Simulation summary

clean TiN(100), Mo(CO)6 adsorbed on a full inhibitor layer of trimethoxy(phenyl)silane (bound by SiPh(OMe)3 → SiC8H11O2* + CH3O*; 1.1 per nm²), surface cell area 1.78 nm² by transition-state theory on optB88-vdW//r²SCAN+rVV10 (remark: not checked against measurements; with estimated vibrations) => Arrhenius activation energy of molecular desorption at 250 °C 1.15 eV, log10 of the molecular desorption rate constant in s⁻¹ at 150 °C 5.1, log10 of the molecular desorption rate constant in s⁻¹ at 250 °C 7.8, log10 of the molecular desorption rate constant in s⁻¹ at 350 °C 9.5
amorphous HfO2 with 6.7 OH/nm², reaction C2H5S* + H2O → EtSH + OH* at a full inhibitor layer of ethanethiol (bound by EtSH + OH* → C2H5S* + H2O; 3.3 per nm²), surface cell area 1.19 nm² by r²SCAN+rVV10 (remark: one patch of a glass that a learned potential made; the reference surface relaxed to a lower form; the saddle may be that of another motion) => zero-point correction to the activation energy measured from the separated reactants 0.04 eV
clean tungsten (110) surface, reaction Zr(NMe2)4 → Zr(NMe2)3* + NMe2* (Zr(NMe2)4 = tetrakis(dimethylamido)zirconium) at a full inhibitor layer of aniline (bound by aniline → C6H6N* + ½ H2; 2.7 per nm²), 10 Pa gas pressure, 1.48 nm² cell by transition-state theory on r²SCAN+rVV10 (remark: not checked against measurements; an unconfirmed saddle; the product can fall back, so it assumes a further step that takes 1 s; with estimated vibrations) => log10 of the site-normalised net rate (s⁻¹) at 150 °C, parallel reactions not considered -19.4, log10 of the site-normalised net rate (s⁻¹) at 250 °C, parallel reactions not considered -17.0, log10 of the site-normalised net rate (s⁻¹) at 350 °C, parallel reactions not considered -15.8
amorphous SiO2 with 4.1 OH per nm², reaction Mo(MeCp)(CO)2(NO) → Mo(MeCp)(CO)(NO)* + CO (Mo(MeCp)(CO)2(NO) = dicarbonyl(methylcyclopentadienyl)(nitrosyl)molybdenum) at a full inhibitor layer of acetic acid (bound by AcOH + OH* → C2H3O2* + H2O; 3.4 per nm²), 1.45 nm² cell by optB88-vdW//r²SCAN+rVV10 (remark: not checked against measurements; one patch of a glass that a learned potential made; the slab has a lower form) => E(adsorbed products) − E(separated reactants) 0.69 eV
Ge(100) (2×1) reconstructed surface with every dimer atom capped by one H, reaction MoO2Cl2 → MoO2Cl2* (in which the surface's Ge-Ge bond parts), 10 Pa gas pressure, 1.28 nm² cell by transition-state theory on r²SCAN+rVV10 (remark: this method missed its lab check on sticking probabilities; the product can fall back, so it assumes a further step that takes 1 s; with estimated vibrations) => log10 of the site-normalised net rate (s⁻¹) at 150 °C, parallel reactions not considered -12.3, log10 of the site-normalised net rate (s⁻¹) at 250 °C, parallel reactions not considered -10.1, log10 of the site-normalised net rate (s⁻¹) at 350 °C, parallel reactions not considered -10.0, log10 of the site-normalised net rate (s⁻¹) at 450 °C, parallel reactions not considered -10.4
native oxide of molybdenum, modeled as amorphous MoO3 with 4.1 OH per nm², MoO2Cl2 adsorbed on a full inhibitor layer of acetic acid (bound by AcOH + OH* → C2H3O2* + H2O; 4.1 per nm²), less one molecule per cell,, surface cell area 1.46 nm² by r²SCAN+rVV10 (remark: not checked against measurements; a structure isn't fully relaxed; one patch of a glass that a learned potential made; the reference layer relaxed to a lower form) => ΔE_ads for the molecularly adsorbed state (negative = stable) -0.66 eV
clean ruthenium (0001) surface, reaction Ru(tmm)(CO)3 → C7H5O3Ru* + H* (by C-H scission; Ru(tmm)(CO)3 = tricarbonyl(trimethylenemethane)ruthenium) at a full inhibitor layer of pinacolborane (bound by HBpin → BC6H12O2* + ½ H2; 2.5 per nm²), 10 Pa gas pressure, 1.57 nm² cell by transition-state theory on rev-vdW-DF2//r²SCAN+rVV10 (remark: not checked against measurements; assumes that the H is carried off; from a constrained structure, not a true saddle; the inhibitors move aside, over an unknown barrier; the top may be a constrained point on the way into the layer; with estimated vibrations) => log10 of the site-normalised net rate (s⁻¹) at 150 °C, parallel reactions not considered -21.9, log10 of the site-normalised net rate (s⁻¹) at 250 °C, parallel reactions not considered -18.0, log10 of the site-normalised net rate (s⁻¹) at 350 °C, parallel reactions not considered -15.4
clean copper (111) surface, reaction [C8H17S]* + Ru(tmm)(CO)3 → [C8H17S]Ru(tmm)(CO)2* + CO (Ru(tmm)(CO)3 = tricarbonyl(trimethylenemethane)ruthenium) at a full inhibitor layer of 1-octanethiol (bound by OctSH → C8H17S* + ½ H2; 6.1 per nm²), 10 Pa gas pressure, 1.48 nm² cell by transition-state theory on rev-vdW-DF2//r²SCAN+rVV10 (remark: not checked against measurements; from a constrained structure, not a true saddle; the final products' energy is unknown; with estimated vibrations) => log10 of the site-normalised net rate (s⁻¹) at 150 °C, parallel reactions not considered -111.4, log10 of the site-normalised net rate (s⁻¹) at 250 °C, parallel reactions not considered -90.3, log10 of the site-normalised net rate (s⁻¹) at 350 °C, parallel reactions not considered -76.0
clean amorphous Al2O3, reaction Mo(PhEt)2 → Mo(PhEt)* + PhEt (Mo(PhEt)2 = bis(ethylbenzene)molybdenum), surface cell area 1.11 nm² by r²SCAN+rVV10 (remark: this method missed its lab check on barriers; a lower path may exist; from a constrained structure, not a true saddle; one patch of a glass that a learned potential made) => energy of the transition state with respect to the separated reactants -0.41 eV
clean TiSi2(001) with the C54 structure, reaction MoO2Cl2 → MoOCl2* + O* at a full inhibitor layer of ethanol (bound by EtOH → C2H5O* + H*; 5.1 per nm²), 10 Pa gas pressure, 1.57 nm² cell by transition-state theory on optB88-vdW//r²SCAN+rVV10 (remark: not checked against measurements; from a constrained structure, not a true saddle; the inhibitors move aside, over an unknown barrier; the slab has a lower form; the top may be a constrained point on the way into the layer; with estimated vibrations) => activation energy of the reaction from the adsorbed state, from the local Arrhenius slope at 400 °C 0.40 eV, log10 of the first-order rate constant for reaction of the adsorbed species, in s⁻¹, at 400 °C 7.8, log10 of the rate constant of the reverse reaction in s⁻¹ at 400 °C 1.9, log10(forward TOF / s⁻¹) at 400 °C, without the back reaction -0.5
amorphous WO3 with 4.1 OH per nm² (a model of tungsten's native oxide), MoO2Cl2 adsorbed on a full inhibitor layer of butylphosphonic acid (bound by BuPO3H2 + OH* → PC4H10O3* + H2O; 1.4 per nm²), less one molecule per cell,, 1.46 nm² cell by optB88-vdW//r²SCAN+rVV10 (remark: not checked against measurements; one patch of a glass that a learned potential made) => ΔE_ads for the molecularly adsorbed state (negative = stable) -0.87 eV
a-Si3N4 surface at coverages of 4.3 nm⁻² for F and 4.3 nm⁻² for NH, reaction Ru(dmbd)(CO)3 → RuC9H10O3* (in which the surface's Si-N bond parts; Ru(dmbd)(CO)3 = tricarbonyl(2,3-dimethylbutadiene)ruthenium), 10 Pa gas pressure, 1.16 nm² cell by transition-state theory on HSE06-D3(BJ)//r²SCAN+rVV10 (remark: r2SCAN+rVV10 missed its lab check on sticking probabilities; its edge-sharing tetrahedra may be unusually reactive; one patch of a glass that a learned potential made; the product can fall back, so it assumes a further step that takes 1 s; the slab has a lower form; with estimated vibrations) => log10 of the site-normalised net rate (s⁻¹) at 150 °C, parallel reactions not considered -18.3, log10 of the site-normalised net rate (s⁻¹) at 250 °C, parallel reactions not considered -15.3, log10 of the site-normalised net rate (s⁻¹) at 350 °C, parallel reactions not considered -13.3, log10 of the site-normalised net rate (s⁻¹) at 450 °C, parallel reactions not considered -12.3
bare CoSi2(111), ending in a Si-Co-Si trilayer, tricarbonyl(trimethylenemethane)ruthenium adsorbed on a full inhibitor layer of aniline (bound by aniline → C6H6N* + H*; 3.6 per nm²), 1.10 nm² cell by transition-state theory on optB88-vdW//r²SCAN+rVV10 (remark: not checked against measurements; with estimated vibrations) => Arrhenius activation energy of molecular desorption at 250 °C 0.66 eV, log10 of the molecular desorption rate constant in s⁻¹ at 150 °C 9.6, log10 of the molecular desorption rate constant in s⁻¹ at 250 °C 11.2, log10 of the molecular desorption rate constant in s⁻¹ at 350 °C 12.2
clean molybdenum (110) surface, reaction [C4H7O]* + Ru(tmm)(CO)3 → [C4H7O]Ru(tmm)(CO)2* + CO (Ru(tmm)(CO)3 = tricarbonyl(trimethylenemethane)ruthenium) at a full inhibitor layer of butanal (bound by butanal → C4H7O* + ½ H2; 5.9 per nm²), less one molecule per cell,, 10 Pa gas pressure, 1.54 nm² cell by transition-state theory on optB88-vdW//r²SCAN+rVV10 (remark: not checked against measurements; from a constrained structure, not a true saddle; with estimated vibrations) => log10 of the first-order rate constant for reaction of the adsorbed species, in s⁻¹, at 250 °C -13.3
Si(100) (2×1) reconstructed surface with every dimer atom capped by one Cl, reaction Mo(PhEt)2 → Mo(PhEt)* + PhEt (Mo(PhEt)2 = bis(ethylbenzene)molybdenum), 10 Pa gas pressure, 1.18 nm² cell by transition-state theory on r²SCAN+rVV10 (remark: this method missed its lab check on sticking probabilities; a lower path may exist; a structure isn't fully relaxed; an electron probably moves on adsorption; from a constrained structure, not a true saddle; its electronic state is in doubt; with estimated vibrations) => log10 of the site-normalised net rate (s⁻¹) at 150 °C, parallel reactions not considered -18.1, log10 of the site-normalised net rate (s⁻¹) at 250 °C, parallel reactions not considered -15.3, log10 of the site-normalised net rate (s⁻¹) at 350 °C, parallel reactions not considered -13.3, log10 of the site-normalised net rate (s⁻¹) at 450 °C, parallel reactions not considered -11.9
bare Si0.5Ge0.5(100), with buckled dimers (p(2×2)), reaction Si3H8 → SiH(SiH3)2* + H*, 1.22 nm² cell, gas at 10 Pa by transition-state theory on r²SCAN+rVV10 (remark: this method missed its lab check on sticking probabilities; a lower path may exist; one random arrangement of the alloy) => log10 of the site-normalised net rate (s⁻¹) at 150 °C, parallel reactions not considered 4.4, log10 of the site-normalised net rate (s⁻¹) at 250 °C, parallel reactions not considered 3.9, log10 of the site-normalised net rate (s⁻¹) at 350 °C, parallel reactions not considered 3.2, log10 of the site-normalised net rate (s⁻¹) at 450 °C, parallel reactions not considered 2.5
hydroxylated monoclinic ZrO2(-111) with 4.5 bridging OH nm⁻², reaction Ru(acac)2(CO)2 → Ru(acac)(CO)2* + acac* (Ru(acac)2(CO)2 = bis(acetylacetonato)dicarbonylruthenium), 10 Pa gas pressure, 1.33 nm² cell by transition-state theory on HSE06-D3(BJ)//r²SCAN+rVV10 (remark: r2SCAN+rVV10 missed its lab check on sticking probabilities; a higher saddle may lie on the way) => log10 of the rate constant of the reverse reaction in s⁻¹ at 250 °C 0.2
distorted cubic TaN(100), bare, reaction Hf(NMe2)4 → C8H23HfN4* + H* (by C-H scission, on the surface's metal atoms; Hf(NMe2)4 = tetrakis(dimethylamido)hafnium) at a full inhibitor layer of (dimethylamino)trimethylsilane (bound by SiMe3(NMe2) → SiC5H14N* + ½ H2; 1.9 per nm²), surface cell area 1.54 nm² by rev-vdW-DF2//r²SCAN+rVV10 (remark: not checked against measurements; its electronic state is in doubt; the ideal slab's distortion is peculiar to this cell) => E(adsorbed products) − E(separated reactants) -1.26 eV
clean cobalt (0001) surface, reaction RuCpEt(CO)2 → Ru(C5H5)(CO)2* + Et* (RuCpEt(CO)2 = dicarbonyl(cyclopentadienyl)(ethyl)ruthenium), surface cell area 0.84 nm² by r²SCAN+rVV10 (remark: this method missed its lab check on barriers; a lower path may exist; a structure isn't fully relaxed) => activation energy from the adsorbed state 0.78 eV, energy of the transition state with respect to the separated reactants -1.51 eV
a-TiO2 (4.1 OH nm⁻²) with adsorbed Mo(C6H6) formed from Mo(C6H6)2 by release of C6H6, H2 adsorbed, 10 Pa gas pressure, 1.46 nm² cell by transition-state theory on rev-vdW-DF2//r²SCAN+rVV10 (remark: not checked against measurements; one patch of a glass that a learned potential made; the precursor's own reaction is doubtful) => log10(θ) at adsorption-desorption equilibrium for the intact molecule, 250 °C, reactions ignored -5.4
wurtzite-structure (B4) CoO(0001) with 5.7 bridging OH per nm², standing in for the native oxide of cobalt, reaction O-[C6H11]* + HfCl4 → O-HfCl3* + [C6H11]Cl* at a full inhibitor layer of 3-hexyne (bound by hexyne + H* → C6H11*; 2.8 per nm²), less one molecule per cell,, surface cell area 1.40 nm² by HSE06-D3(BJ)//r²SCAN+rVV10 (remark: not checked against measurements; an unconfirmed saddle) => energy of the transition state with respect to the separated reactants 0.08 eV, activation energy from the adsorbed state 3.44 eV